Computed values

When As4RbRhRu3Sr [No. 25] is calculated with r²SCAN, the modulus of rigidity is 30 GPa and the E-modulus is 78 GPa.

We ran r²SCAN on TbAlSi2 [P-3m1] and found that its modulus of rigidity is 43 GPa and its E-modulus is 109 GPa.

We ran r²SCAN on Al3GeRu4 [No. 47] and found that its modulus of rigidity is 118 GPa and its E-modulus is 303 GPa.

When BiFO2Zn [No. 99] is calculated with r²SCAN+rVV10, the modulus of rigidity is 32 GPa and the E-modulus is 85 GPa.

When Bi2SSe2 [No. 166] is calculated with r²SCAN+rVV10, the modulus of rigidity is 21 GPa and the E-modulus is 52 GPa.

In the lab, Y2Si2O7 (γ, P21/c) shows a shear modulus of 61 GPa (ceramic) and a Young's modulus of 155 GPa (ceramic). We ran r²SCAN+rVV10 on YPS (Y2Si2O7) [No. 12] and found that its modulus of rigidity is 52 GPa and its E-modulus is 137 GPa.

Experiment gives CaF2 (Fm-3m) a Young's modulus of 96.5 GPa (single crystal). Experiment gives CaF2 (fluorite, Fm-3m) a shear modulus of 42.5 GPa. We ran r²SCAN on calcium difluoride (CaF2) [No. 136] and found that its modulus of rigidity is 23 GPa and its E-modulus is 62 GPa.

We ran r²SCAN on C6NaSiSrZn [No. 160] and found that its modulus of rigidity is 58 GPa and its E-modulus is 144 GPa.